First-principles data

Task: estimate the PBEsol result for cubic Hf2 Pd1 in Fm-3m (on the lattice of PdAl2).
Answer: lowest optical phonon at the zone centre (negative if imaginary) 191.2 cm⁻¹

Q: What does PBEsol give for ScHf2TaO8 in I-4 (+2% biaxial strain in the (001) plane)?
A: The lowest optical phonon at the zone centre (negative if imaginary) is 62.29 cm⁻¹, the mean electronic relative permittivity is 5.347, the long-wavelength refractive index (mean over directions) is 2.312 and the birefringence (extraordinary less ordinary index) is -0.130.

Task: estimate the RPBE result for tetragonal ordered MgSe0.4Te0.6 in I-4m2.
Answer: lowest optical phonon at the zone centre (negative if imaginary) 26.26 cm⁻¹

Task: estimate the PBEsol result for cubic O1 Zn1 in F-43m (+3% biaxial strain in the (111) plane, other dimensions held).
Answer: lowest optical phonon at the zone centre (negative if imaginary) 335.5 cm⁻¹

Q: What does PET-OMAD-S (machine-learned potential) give for tetragonal Al1 In2 P3 in I-4m2?
A: The lowest optical phonon at the zone centre (negative if imaginary) is 63.80 cm⁻¹.

Task: estimate the PBEsol result for orthorhombic ordered AlP0.25As0.75 in Pmm2 (+2% biaxial strain in the (001) plane).
Answer: lowest optical phonon at the zone centre (negative if imaginary) 88.04 cm⁻¹

Q: What does PBEsol give for GaAl3N4 in P-43m (-3% biaxial strain in the (001) plane)?
A: The lowest optical phonon at the zone centre (negative if imaginary) is 240.5 cm⁻¹ and the mean electronic relative permittivity is 4.856.

Q: What does MACE-MPA-0 (machine-learned potential) give for cubic Fe3 Mn1 in Pm-3m?
A: The lowest optical phonon at the zone centre (negative if imaginary) is 131.2 cm⁻¹.

Task: estimate the GFN1-xTB (tight binding) result for cubic Cd1 Pt7 in Fm-3m.
Answer: lowest optical phonon at the zone centre (negative if imaginary) 58.96 cm⁻¹

Task: estimate the PET-MAD-S 1.6 (machine-learned potential) result for B19′ NiTi (-3% biaxial strain in the (010) plane).
Answer: lowest optical phonon at the zone centre (negative if imaginary) 149.6 cm⁻¹

Q: What does PBE give for trigonal Ge1 N2 Zn1 in P3m1 (+1.6% uniaxial strain along [11-20])?
A: The lowest optical phonon at the zone centre (negative if imaginary) is 118.3 cm⁻¹.

Task: estimate the MACE-MPA-0 (machine-learned potential) result for TaPtGe in P4/nmm.
Answer: lowest optical phonon at the zone centre (negative if imaginary) 40.39 cm⁻¹